Computed values

With PET-OMat-S (machine-learned potential), we obtain for Al₂Ba₃GeSi (C2/m) a formation energy of -0.41 eV per atom.

Calculations on AlGaInSb₃ (P1) (Cm order) with DFT-PBEsol yield a ρ of 5.998 g/cc and a mean nearest-neighbor separation of 2.735 Å.

With DFT-r2SCAN, we obtain for Cu₄Ti₃ (I4/mmm) a net magnetization of 0.07 μB per atom.

Calculations on CGa₂Nb₆ (I4/mmm) with optPBE-vdW yield a mean atomic volume of 16.5 Å³/atom.